Computed values

Q: What does PBEsol+U give for P substituting for O (next to 2 Zr) in Pb2ZrTiO6 (Pmm2) (8.33% P)?
A: The largest atomic spin magnetic moment is 0.365 Bohr magnetons.